compound	space group	method	remark	result
MgZn2In2Se6	P1	DFT (r2SCAN)	-	directional harmonic mean hole mass ⟨1/m_h*⟩⁻¹ 0.447 m₀; Hill shear modulus 19.53 GPa; aggregate Young's modulus Y (VRH) 50.26 GPa; maximum phonon frequency at Γ (simulation cell) 312.6 cm-1; mixing energy relative to Zn3In2Se6 and Mg3In2Se6 in the R3 structure 1.554 meV atom⁻¹; Poisson's ratio ν_H in the Hill approximation 0.287
Li3SbSe2Te2	Cmm2, no. 35	DFT (r2SCAN)	doubtful	directional harmonic mean hole mass ⟨1/m_h*⟩⁻¹ 1.065 m₀
Ge6SSeTe4	P3m1, no. 156	DFT-LDA	-	directional harmonic mean hole mass ⟨1/m_h*⟩⁻¹ 0.324 m₀
Ba2CaZn3O3S3	R3	WC	-	directional harmonic mean hole mass ⟨1/m_h*⟩⁻¹ 0.461 m₀